Computed values

orthorhombic strontium calcium aluminum oxide SrCaAl4O8 (space group Imm2), N-on-O substitution (site 1 of 3), 1 in every 24 substituted by HSE06 (remark: doubtful: it includes the strain energy of another functional's geometry) => energy of substitution 5.48 eV
trigonal yttrium gallium germanide YGaGe(11-20) surface (space group P3m1), 8.2 Å thick by LDA (remark: doubtful: it includes the strain energy of another functional's geometry) => surface energy per unit area 1.23 J m-2
orthorhombic intermetallic Au2Cu (space group Pnma) by SevenNet-l3i5 (machine-learned potential) => average volume per atom 16.1 A^3/atom
SrAlSiH, (11-20) film, about 8 Å thick, with F for the outermost H by HSE06 => E_vac − E_CBM 3.04 eV